amorphous Si0.57C0.43 (2.589 g/cc) was studied in r²SCAN+rVV10 (remark: a learned potential made the glass; this method failed its lab check; its conductivities tend to be low), where its kAF (T = 600 K) equals 1.26 W/mK.
Within r²SCAN+rVV10, amorphous Zr0.62Nb0.38O2.19 (remark: a learned potential made the glass) is found to have a mass density of 5.140 g cm⁻³, a modulus of elasticity in tension of 118.368 GPa, an average cation coordination number of 6.243, an average bond length d_avg of 2.078 Å and a per-atom formation energy of -3.328 eV atom⁻¹.
Within r²SCAN+rVV10, amorphous Nb0.39Si0.37Ge0.24O2.195 (remark: a learned potential made the glass; the cells have voids) is found to have a harmonic vibrational heat capacity per unit mass at 500 K of 0.674 J/(g K) and a harmonic vibrational heat capacity per unit mass at 600 K of 0.707 J/(g K).
Within r²SCAN+rVV10, amorphous Ge9In14Se71Sn6 (remark: a learned potential made the glass) is found to have a mass density of 4.853 g cm⁻³, a modulus of elasticity in tension of 20.876 GPa, a mean coordination number ⟨r⟩ of 2.903, an average bond length d_avg of 2.556 Å and a per-atom formation energy of -0.281 eV atom⁻¹.